Calculated properties

Within SCAN, hafnium tungsten silicide (HfWSi4) [F222] is found to have a density of states within about 0.2 eV of the Fermi level of 0.254 states/eV per atom.